Ni (space group Fm-3m), step running along the [011] direction on the (100) facet, unreconstructed, one layer high, from the vicinal (11 -1 1) surface with terraces 13.5 Å wide
functional: PBEsol
remark: the same calculation in r2SCAN+rVV10 missed its lab check
formation energy per step-edge period: 210 meV
step energy per unit length: 85.7 meV/Å